Calculated properties

crystal & space group & method & remark & total energy with respect to the C2/m configuration with 56% unlike-atom pairs [meV/atom] \\
\hline
Ga$_{3}$PAs$_{2}$ & C2/c, No. 15 & DFT (LDA) & doubtful: it includes the strain energy of another functional's geometry & -1.355 \\